Computed values

Formula  Symmetry  System  Theory  Remark  Calculated band gap [eV]  measured
platinum dialuminide (PtAl2)  -  (311)-oriented film, approximately 7 Å thick, with Ni on the outermost Al sites  HSE  -  0.00  -
CoCuAl3 (11-20) surface  R3m  5.5 Å slab  HSE  -  0.00  -
hexagonal barium dibromide (10-10) surface  -  7.3 Å slab  HSE  -  5.77  -
Pd2Au3Sn2 (010) surface  C2/m  5.2 Å slab  HSE12s  -  0.00  -
β-quartz silicon(IV) oxide  -  -  TPSSh  -  7.08  SiO2 (quartz, P3121): band gap = 9.0 eV (approximate)
Sr3Au2Pb4  C2/m  -  HSE  -  0.00  -
LaY2Sc2  -  (101)-oriented film, roughly 12 angstroms thick, using the ordered phase's crystallographic axes, outermost scandium atoms replaced by zirconium  HSE  -  0.00  -
Pd5SnSe2  I4/mmm  -  HSEsol  -  0.00  -
NaAgC2 (110) surface  P4/mmm  10.5 Å slab  GW (G0W0@r2SCAN)  -  3.75  -
Er4Co4B3C  Fmmm  -  HSE  -  0.00  -
Ba9In4 (101) surface  I4/m  16.2 Å slab  HSE  -  0.00  -
CsTl2NbTe4 (100) surface  I-42m  16.4 Å slab  HSE  -  1.91  -
ordered Si0.5Ge0.5S  Cm  -  HISS  -  1.00  -
TaWMo2 (110) surface  P4/mmm  6.7 Å slab  HSE  -  0.00  -
InAl3N2As2 (11-20) surface  P3m1  3.6 Å slab  HSE  -  2.82  -
Si5C3  P3m1  (11-20) surface, 4.8 Å film  MS-PBEl  doubtful: so small a gap may close between the k-points  0.05  -
CaNi2P4  Fddd  (100) surface, 6.4 Å film  DFT-LDA  -  0.00  -
HfFeGe  P4/nmm  -  r2SCAN+rVV10  -  0.00  -
BaSrCaTcO6  I-4  -  HSE  -  0.00  -
Sr4RhAg (001) surface  C2/c  11.5 Å slab  r²SCAN  -  0.00  -
Ta3Nb2VC6 (010) surface  C2/m  14.0 Å slab  BEEF-vdW  -  0.00  -
Ni2AuCuSn4  P-3m1  (10-10) surface, 7.0 Å film  AM05  -  0.00  -
TlMnVCl6 (11-20) surface  P312  9.5 Å slab  HSE  -  2.45  -
lithium metaplumbate (Li2PbO3)  C2/c  (010) surface, 13.9 Å slab  TASK  -  2.12  -